{"formula": "zinc-blende InP", "sg": "F-43m, cubic", "case": "(110) surface, 16.6 Å slab", "xc": "DFT (PBEsol)", "specific surface energy [J m-2]": 0.70, "expt.": "surface energy 0.86 J/m² ((110) face, fracture surface energy)"}
{"formula": "TaW2", "sg": "Fmmm", "case": "(001) surface, 13.5 Å film", "xc": "DFT (LDA)", "remark": "doubtful: it includes the strain energy of another functional's geometry", "specific surface energy [J m-2]": 3.62}
{"formula": "Ti3Pt3GeSi2", "sg": "P-62m, hexagonal", "xc": "DFT (LDA)", "remark": "doubtful: it includes the strain energy of another functional's geometry", "formation energy from the elements [eV/atom]": -0.94}
{"formula": "VMnB2", "sg": "Amm2, orthorhombic", "case": "(010) surface, 4.5 Å slab", "xc": "MACE-MPA-0 (machine-learned potential)", "specific surface energy [J m-2]": 3.24}
{"formula": "HfSnO4", "sg": "I4_1/amd, tetragonal", "case": "Sb-for-Hf substitution, 1-in-4 replacement", "xc": "DFT (PBEsol)", "remark": "doubtful", "net spin magnetic moment per cell [μB]": 0.107, "highest spin moment of any atom [μB]": 0.014}
{"formula": "ordered Hf0.5Ti0.5Si", "sg": "Pmn2_1, orthorhombic", "case": "(100) surface, 7.4 Å slab", "xc": "PW91", "remark": "doubtful: it includes the strain energy of another functional's geometry", "specific surface energy [J m-2]": 1.84}
{"formula": "Li6Cl5Br", "sg": "P2/m, monoclinic", "case": "Te-for-Cl substitution (site 2 of 3), 1-in-10 replacement", "xc": "PW91", "remark": "doubtful: it includes the strain energy of another functional's geometry", "substitution energy E_sub [eV]": 3.95}
{"formula": "In6Te3Se2S", "sg": "Cm, monoclinic", "case": "atomically thin sheet, 2 monolayers", "xc": "DFT (LDA)", "remark": "doubtful", "valence band maximum below the vacuum level [eV]": 5.27}